Calculated properties

At the DFT-r2SCAN level, Ba2ScBiO2Te3 (space group Cm) shows an electron effective mass of 0.82 electron masses.
According to mTASK, ordered Ba0.25Sr0.75Se0.25Te0.75 (space group Amm2) ((010) plane strained biaxially by -2%) (remark: doubtful) has an electron effective mass of 0.37 electron masses.
According to DFT-HSE06, ordered MgGa0.5Al1.5O4 (space group R3m) (+2.4% equibiaxial strain in (10-10), other strain components zero) has an electron effective mass of 0.34 electron masses.
According to DFT-PBEsol, Li4In2Al2Se3S5 (space group P1) (+1% biaxial strain in the (100) plane) has an electron effective mass of 0.31 electron masses.
According to vdW-DF-C09, HgO (mercuric oxide) (space group P3221) (+1.5% equibiaxial strain in (10-10), other strain components zero) has an electron effective mass of 1.75 electron masses.
According to DFT-HSE06, Cu6SnMoS8 (space group F-43m) (pressure: 6 GPa) has an electron effective mass of 2.18 electron masses.
According to r2SCAN+rVV10, C20H16Br2 (space group P-1) (remark: doubtful: the cell isn't fully relaxed) has an electron effective mass of 1.55 electron masses.
According to rev-vdW-DF2, TiS3 (titanium trisulfide) (space group P21/m) (+4.5% [010]/[001] shear strain) (remark: doubtful: the gap is so narrow that the bands may be inverted) has an electron effective mass of 0.85 electron masses.
According to DFT (LDA), ordered GaTe0.25Se0.75 (space group P63mc) (uniaxial [1-100] strain of +0.5%) has an electron effective mass of 0.07 electron masses.
According to DFT-PBEsol, Mg2LaZnSb3 (space group P63/mmc) has an electron effective mass of 0.46 electron masses.
According to DFT-PBEsol, Mg2SnSi2O8 (space group C2/m) has an electron effective mass of 0.39 electron masses.
According to DFT-PBEsol, Li3CuI4 (space group Amm2) has an electron effective mass of 0.26 electron masses.